We ran GGA-PBEsol on the band of the Si-O stretch of O bonded to Hf and Si (mixed with the Hf-O stretch of O bonded to Hf and Si; one mode per cell) at the reacting site before the step O-HfBr3* + H2O → O-HfBr2(OH)* + HBr (earlier: HfBr4 binds at O-H and loses Br as HBr) on α-cristobalite SiO<sub>2</sub>(101) with a single-silanol density of 4.9 nm⁻² (1.6 nm² cell) (remark: not checked against measurements) and found that its infrared intensity per cell for polarization perpendicular to the surface is 380 km/mol.
When the band of the bend of OH bonded to Ga and Si (the higher in wavenumber of 2 such; one mode per cell) at the reacting site after the step O-SiH2(NHtBu)* + H2O → O-SiH2(OH)* + tBuNH2 (earlier: SiH2(NHtBu)2 binds at O-H and loses NHtBu as tBuNH2) on a-InGaZnO<sub>4</sub> (6.9 OH/nm²) (1.2 nm² cell) is calculated with GGA-PBEsol (remark: not checked against measurements; one small patch, and a learned potential made the glass; the product may have lower forms), the infrared intensity per cell for polarization perpendicular to the surface is 27 km/mol.
When the band of the wag of H bonded to Mo and Si (the higher in wavenumber of 2 such; one mode per cell) at the reacting site before the step SiH2Cl* → SiH2* + Cl* (earlier: SiH2Cl2 dissociates at its bond to Cl) on bare Mo(110) (1.1 nm² cell) is calculated with GGA-PBEsol (remark: not checked against measurements), the infrared intensity per cell for polarization perpendicular to the surface is 0.2 km/mol.
When the band of the symmetric C-H stretch of CH3 bonded to C (the higher in wavenumber of 2 such; one mode per cell) at the reacting site after the step ZnEt2 → ZnEt* + Et* on clean Ir(111) (1.0 nm² cell) is calculated with GGA-PBEsol (remark: not checked against measurements; the product may have lower forms), the infrared intensity per cell for polarization perpendicular to the surface is 8.2 km/mol.
When the band of the C-H stretch of CH3 bonded to three Ru (the lower in wavenumber of 2 such; one mode per cell) at the reacting site after the step AlMe3 → AlMe2* + Me* on Ru(0001) + 1/4 ML O (hcp hollows, 2×2) (1.0 nm² cell) is calculated with rev-vdW-DF2 (remark: not checked against measurements; the product may have lower forms), the infrared intensity per cell for polarization perpendicular to the surface is 0.0 km/mol.
When the band of the symmetric C-H stretch of CH3 bonded to Si (one mode per cell) at the reacting site after the step SiH3CH3(g) → SiH2CH3* + H* (at an adatom and the nearest rest atom (bare Si and bare Si)) on adsorbate-free Si(111)-2×2 surface with adatoms (1.5 nm² cell) is calculated with r2SCAN+rVV10 (remark: not checked against measurements; the product may have lower forms), the infrared intensity per cell for polarization perpendicular to the surface is 1.3 km/mol.
We ran r2SCAN+rVV10 on the band of the antisymmetric N-H stretch of hydrogen-bonded NH2 bonded to two Si (one mode per cell) at the reacting site after the step N-MoCl4* + NH3 → N-MoCl3(NH2)* + HCl (earlier: MoCl5 binds at N-H and loses Cl as HCl; one surface proton had also moved) on β-phase Si<sub>3</sub>N<sub>4</sub> (0001) surface with areal densities of 6.0 NH<sub>2</sub>/nm² and 6.0 NH/nm² (1.5 nm² cell) (remark: not checked against measurements; the product may have lower forms) and found that its infrared intensity per cell for polarization perpendicular to the surface is 0.5 km/mol.
We ran GGA-PBEsol on the band of the skeletal bend at N bonded to two C and two W (mixed with the antisymmetric W-N stretch of N bonded to two C and two W; the 2nd highest in wavenumber of 3 such; one mode per cell) at the reacting site after the step SiMe3(NMe2) → SiMe3* + NMe2* on clean W(110) (1.1 nm² cell) (remark: not checked against measurements; the product may have lower forms) and found that its infrared intensity per cell for polarization perpendicular to the surface is 0.0 km/mol.